First-principles data

Task: estimate the r2SCAN result for Ir<sub>2</sub>AuGa<sub>2</sub> (#127).
Answer: Ir 5d partial density of states at the Fermi level per eV per Ir atom 0.50, Au 5d partial density of states at the Fermi level per eV per Au atom 0.14, Ga 4s partial density of states at the Fermi level per eV per Ga atom 0.039 and Ga 4p partial density of states at the Fermi level per eV per Ga atom 0.30

Q: What does r2SCAN give for FeSi<sub>4</sub>P<sub>4</sub> (#1)?
A: The energy separation between the two highest valence bands is 0.03 eV.

Task: estimate the r2SCAN result for Hf<sub>2</sub>FeCo (#225).
Answer: magnetization M 0.29 μ_B/atom

Task: estimate the r2SCAN result for TaMoGa (#107).
Answer: magnitude of the Mo quadrupole coupling constant 4.84 MHz, highest nuclear quadrupole resonance frequency of molybdenum 1.45 MHz, electric field gradient V<sub>zz</sub> at Ga -3.28 ×10²¹ V/m², asymmetry parameter η of the Ga EFG tensor 0.00, magnitude of the Ga quadrupole coupling constant 13.6 MHz and highest nuclear quadrupole resonance frequency of gallium 6.79 MHz

Task: estimate the r2SCAN result for Zr<sub>6</sub>RhPt (#139).
Answer: bulk modulus 123 GPa

Q: What does r2SCAN give for Tl<sub>2</sub>HfI<sub>4</sub>Br<sub>2</sub> (#12)?
A: The r2SCAN band gap without spin-orbit coupling is 2.39 eV.

Q: What does r2SCAN+rVV10 shifted to the HSE06 gap give for CsTlMgBr4 (P21/m)?
A: The zero-frequency electronic refractive index is 1.85, the clamped-ion dielectric permittivity ε(∞) is 3.41, the 589 nm refractive index is 1.89, the long-wavelength Δn is 0.056, the birefringence Δn at 589 nm is 0.064 and the Abbe coefficient is 25.

Task: estimate the r2SCAN result for Zr<sub>2</sub>AgAl (#47).
Answer: electric field gradient V<sub>zz</sub> at Al -2.28 ×10²¹ V/m², asymmetry parameter η of the Al EFG tensor 0.30, magnitude of the Al quadrupole coupling constant 8.09 MHz and highest nuclear quadrupole resonance frequency of aluminum 2.39 MHz

Q: What does r2SCAN+U give for BaCu(TeO<sub>3</sub>)<sub>2</sub> (#15)?
A: The NN Te–O separation is 1.84 Å, the NN Cu–O separation is 1.92 Å and the NN Ba–O separation is 2.74 Å.

Q: What does r2SCAN+rVV10 give for Rb<sub>5</sub>KBr<sub>6</sub> (#12)?
A: The energy separation between the two highest valence bands is 0.00 eV.

Q: What does r2SCAN give for Y<sub>2</sub>Mg<sub>3</sub>Ag<sub>2</sub> (#12)?
A: The unscreened Drude plasma energy is 3.98 eV, the minimum principal-axis bare plasma energy ħω_p,min is 2.85 eV, the first (lowest) plasmon energy is 11.03 eV, the plasmonic quality factor −ε<sub>1</sub>/ε<sub>2</sub> at 633 nm is 0.61, the percentage of solar radiation absorbed by an opaque slab is 34 % and the VLT (10 nm film) is 32 %.

Task: estimate the r2SCAN result for Zr2AuP (R-3m).
Answer: D(E<sub>F</sub>) 0.40 per eV per atom